monoclinic Sn4GeSi3 (Cm, #8), biaxial ε∥ = -0.8%, (001) plane by DFT-r2SCAN -> longest distance from Si to its first shell of neighbours 2.691 Å, strain normal to the (001) plane 0.575 %
wurtz-kesterite ZnAg2SiS4, ε_[001] = +1%, uniaxial by DFT-HSE06 -> longest distance from Si to its first shell of neighbours 2.135 Å, mean transverse strain -0.332 %
monoclinic Ni3Co3Ge2Si4 (Pm, #6), 8 GPa by DFT-r2SCAN -> longest distance from Si to its first shell of neighbours 2.663 Å, change in volume -3.910 %
La2SiO5 (C2/c), -1.5% biaxial strain in the (001) plane by DFT-r2SCAN -> longest distance from Si to its first shell of neighbours 1.650 Å, strain normal to the (001) plane 0.858 %
orthorhombic SiS2 (Ibam) by HSE06+D3 -> longest distance from Si to its first shell of neighbours 2.126 Å
SnGeSi4C4 (Cm), at 3 GPa by DFT-r2SCAN -> longest distance from Si to its first shell of neighbours 1.940 Å, change in volume -1.746 %
orthorhombic Ge3Si3C2 (Pmm2, #25), ε_[001] = -3.6%, uniaxial by DFT-r2SCAN -> longest distance from Si to its first shell of neighbours 2.303 Å, mean transverse strain 1.060 %
monoclinic ZnAg2SiO4 (Pc, #7), biaxial ε∥ = +0.8%, (001) plane by DFT-r2SCAN -> longest distance from Si to its first shell of neighbours 1.645 Å, strain normal to the (001) plane -0.976 %
monoclinic Mo2TiSi3Ge3 (C2, #5), ε_[010] = +1.2%, uniaxial by DFT-r2SCAN -> longest distance from Si to its first shell of neighbours 2.841 Å, mean transverse strain -0.195 %
Zn2Si2PSb2As (C2), +4.5% biaxial strain in the (001) plane by DFT-HSE06 -> longest distance from Si to its first shell of neighbours 2.621 Å, strain normal to the (001) plane -2.987 %
monoclinic Cd4GeSiO8 (P2/m, #10), biaxial ε∥ = +0.8%, (010) plane by DFT-HSE06 -> longest distance from Si to its first shell of neighbours 1.909 Å
Zr3Co4Si4 (Immm), -0.8% biaxial strain in the (001) plane by DFT-r2SCAN -> longest distance from Si to its first shell of neighbours 2.777 Å, strain normal to the (001) plane 0.495 %
SiSe2 (Ibam), at 6 GPa by HSE06+D3 -> longest distance from Si to its first shell of neighbours 2.252 Å, change in volume -25.09 %
LaRu2Si (Cmcm), at 4 GPa by DFT-r2SCAN -> longest distance from Si to its first shell of neighbours 2.464 Å, change in volume -2.666 %
orthorhombic zinc silicon diphosphide (Pna2_1, #33), ε_[100] = -1.5%, uniaxial by DFT-HSE06 -> longest distance from Si to its first shell of neighbours 2.262 Å, mean transverse strain 0.337 %
orthorhombic CoVSi (Pnma, #62), biaxial ε∥ = +1%, (010) plane by DFT-r2SCAN -> longest distance from Si to its first shell of neighbours 2.533 Å, strain normal to the (010) plane -1.058 %
orthorhombic tungsten silicide (Pnma, #62) by DFT-r2SCAN -> longest distance from Si to its first shell of neighbours 2.953 Å
orthorhombic barium silicide, biaxial ε∥ = +2.4%, (100) plane by DFT-r2SCAN -> longest distance from Si to its first shell of neighbours 2.414 Å, strain normal to the (100) plane -1.981 %
Ag2HgSiSe2Te2 (Pm), -1.2% uniaxial strain along [001] by DFT-r2SCAN -> longest distance from Si to its first shell of neighbours 2.558 Å, mean transverse strain 0.431 %
orthorhombic Ti3HfSi4 (Pmmm, #47), ε_[100] = -2%, uniaxial by DFT-r2SCAN -> longest distance from Si to its first shell of neighbours 2.943 Å, mean transverse strain 0.727 %
orthorhombic HgAg2SiS4 (Pmn2_1, #31), biaxial ε∥ = -3%, (001) plane by DFT-HSE06 -> longest distance from Si to its first shell of neighbours 2.125 Å, strain normal to the (001) plane 2.536 %
monoclinic Ga2Si2O7 (C2/m, #12), ε_[001] = -1.2%, uniaxial by DFT-r2SCAN -> longest distance from Si to its first shell of neighbours 1.639 Å, mean transverse strain 0.360 %
orthorhombic Pt6GeSi2 (Fmmm, #69), biaxial ε∥ = -0.8%, (001) plane by DFT-r2SCAN -> longest distance from Si to its first shell of neighbours 2.475 Å, strain normal to the (001) plane 0.544 %
monoclinic GeCl3F3Si (C2/m, #12), 2 GPa by HSE06+D3 -> longest distance from Si to its first shell of neighbours 2.002 Å, change in volume -16.36 %